Computed values

Li3CeBi2 [C2/m] by PBEsol -> cell length a 8.052 Å, b-axis length 4.650 Å, c-axis length 7.370 Å, density ρ 6.967 g/cc, average nearest-neighbor distance 2.883 Å, avg. distance from Ce to its 14 NNs 3.522 Å